DFT results

La₃Zn₂Al₃ (space group #63) / r2SCAN / calculated band-gap energy: 0.00 eV
Na₂Mg₂AsP (space group #99) / HSE06 / calculated band-gap energy: 2.06 eV
BiO₂ (space group #136) / HSE06 / calculated band-gap energy: 0.00 eV [experimental value: BiO2 (monoclinic, C2/c): optical gap = 2.0 eV (powder, UV-Vis diffuse reflectance)]
CePt₂In₇ (space group #139) / r2SCAN / calculated band-gap energy: 0.00 eV [experimental value: band gap = 0 eV (a metal, no gap)]